Q: What does WC give for Ti<sub>2</sub>AuCu(110) (No. 99) (4.5 Å thick film)?
A: The electronic DOS in a window of about ±0.2 eV centered on the Fermi energy is 1.181 states/eV per atom.

Task: estimate the PBE result for the (001) surface of CoWP (Pnma) (6.7 Å film).
Answer: electronic DOS in a window of about ±0.2 eV centered on the Fermi energy 0.709 states/eV per atom

Q: What does PBEsol give for CoMnCTe(100) (No. 31) (8.8 Å thick film)?
A: The E<sub>surf</sub> is 0.1 J m-2.

Q: What does PBE0@PBE give for a sheet of InGaS2 (P-3m1) (1 layer)?
A: The calculated band gap E<sub>g</sub> is 3.6 eV.

Task: estimate the PBE result for the neutral barium vacancy in Ba<sub>2</sub>ZrTiO<sub>6</sub> (No. 225) (40-atom supercell, referenced to the pure elements) (remark: doubtful: it includes the strain energy of another functional's geometry).
Answer: formation energy 8.3 eV

Q: What does RPBE+D3 give for a 2D sheet of In<sub>4</sub>Se<sub>3</sub>S (No. 31) (number of layers: 1)?
A: The m<sub>e</sub>* is 0.21 mₑ.

Q: What does PBEsol give for Pd<sub>4</sub>Se(001) (No. 114) (8.5 Å thick film)?
A: The electronic DOS in a window of about ±0.2 eV centered on the Fermi energy is 0.718 states/eV per atom.

Q: What does HSE06 give for Zn substituting for Al in MgScAlO4 (R3m) (1 in 4)?
A: The calculated maximum gap around the Fermi energy is 4.630 eV, the calculated occupied-unoccupied gap is 0.333 eV, the cell spin magnetic moment is 1 Bohr magnetons and the max. atomic spin moment m<sub>s</sub> is 0.329 Bohr magnetons.

Q: What does PW91 give for a 2D sheet of GeBi<sub>2</sub>Te<sub>4</sub> (No. 166) (number of layers: 1)?
A: The valence band maximum below the vacuum level is 5.2 eV.

Q: What does PBEsol give for fluorite-type NiSi<sub>2</sub>(111) (15.6 Å thick film)?
A: The electronic DOS in a window of about ±0.2 eV centered on the Fermi energy is 0.327 states/eV per atom.

Task: estimate the PW91 result for the (100) surface of α-cristobalite SiO2 (P41212) (7.6 Å film).
Answer: conduction band minimum below the vacuum level 2.5 eV
Measurements on SiO2 (phase not stated) find an electron affinity of 0.9 eV.

Q: What does PBE give for NbW<sub>6</sub>(110) (No. 12) (8.8 Å thick film)?
A: The E<sub>surf</sub> is 3.4 J m-2.

Q: What does PBEsol give for a lithium atom occupying a beryllium lattice site in chalcopyrite BeGeP<sub>2</sub> (site fraction 1/8) (remark: doubtful)?
A: The cell spin magnetic moment is 0.171 Bohr magnetons and the max. atomic spin moment m<sub>s</sub> is 0.013 Bohr magnetons.

Q: What does PBE give for rock-salt YN(110) (15.6 Å thick film)?
A: The E<sub>surf</sub> is 2.2 J m-2.

Q: What does rVV10 give for Ge<sub>4</sub>SSe<sub>3</sub> (No. 6)?
A: The harmonic average of the effective mass of holes over crystal directions is 0.575 mₑ, the isotropic shear modulus μ (Hill approximation) is 15.49 GPa, the Young's modulus E in the Hill approximation is 39.33 GPa and the Poisson's ratio from the Hill-averaged bulk and shear moduli is 0.269.

Q: What does MACE-MPA-0 (machine-learned potential) give for TiCr<sub>2</sub>Si<sub>6</sub> (No. 21)?
A: The heat of formation is -0.4 eV atom⁻¹.

Task: estimate the PBEsol result for a neutral N vacancy (next to 6 Zr) in HfZr2CN2 (P3m1) (24-atom cell).
Answer: electronic DOS in a window of about ±0.4 eV centered on the Fermi energy 0.288 states/eV per atom

Q: What does PET-OMAD-S (machine-learned potential) give for the neutral copper vacancy in IrCuAl<sub>2</sub> (No. 47) (-3% biaxial (100) strain, 32-atom supercell, elemental reference states)?
A: The formation energy is 0.4 eV.

Task: estimate the PET-MAD-S 1.6+D3(BJ) (machine-learned potential) result for Al<sub>2</sub>AsSb(11-20) (No. 160) (14.6 Å thick film).
Answer: E<sub>surf</sub> 0.8 J m-2

Q: What does HSE03 give for Al<sub>2</sub>PAs(11-20) (No. 160) (4.0 Å thick film)?
A: The conduction band minimum below the vacuum level is 3.6 eV.

Q: What does r2SCAN+rVV10 give for an antimony atom occupying a germanium lattice site in ZnGeN<sub>2</sub> (No. 156) (site fraction 1/9)?
A: The ΔE<sub>sub</sub> is 2.4 eV.

Task: estimate the r²SCAN result for AlInBPAs<sub>2</sub> (No. 20).
Answer: calculated band gap E<sub>g</sub> 0.8 eV

Q: What does PBEsol give for a 2D sheet of NbSSe?
A: The unit-cell edge length a is 3.362 angstrom and the out-of-plane distance between the outermost atoms is 3.220 angstrom.

Task: estimate the LDA result for the (11-20) surface of MgCdTe2 (P3m1) (9.2 Å film) (remark: doubtful: it includes the strain energy of another functional's geometry).
Answer: E<sub>surf</sub> 0.3 J m-2